Crystal & Case & Functional & Remark & Result \\
\hline
amorphous HfO2 with 2 Cl substituted for each O at 0.8 per nm², from the bare surface & recoil ejection of Hf from the surface, kick along the outward normal to the Hf atom, which has 5 Hf-O and 1 Hf-Cl bonds to the surface and lies 1.50 Å below the highest atom, 1.19 nm² cell at 0 K, one trajectory after a recoil of 18.69 eV, the departing fragment being the kicked atoms with any ligands that hung on them, less any that have broken away & r2SCAN molecular dynamics & a learned potential made the glass & normal kinetic energy of the departing fragment at 113.92 fs 2.44 eV; normal kinetic energy of the departing fragment at 150.38 fs 2.00 eV; normal kinetic energy of the departing fragment at 183.37 fs 1.65 eV; normal kinetic energy of the departing fragment at 226.39 fs 0.87 eV; normal kinetic energy of the departing fragment at 286.26 fs 0.80 eV \\
OH-terminated a-SiO2, reconstructed, then dosed with HCl at 1.4 nm⁻² & recoil ejection of SiCl(OH) from the surface, SiCl(OH) launched outward along the surface normal with 17.84 eV, all its atoms at one velocity, 2 Si-O surface bonds, Si 2.65 Å below the highest atom, 1.45 nm² cell at 0 K, single run, the outgoing fragment being the kicked atoms with any ligands still hanging on, minus any that broke away & r2SCAN molecular dynamics & may be off, as the trajectory didn't conserve energy well; a learned potential made the glass & normal kinetic energy of the departing fragment at 170.2 fs 0.55 eV \\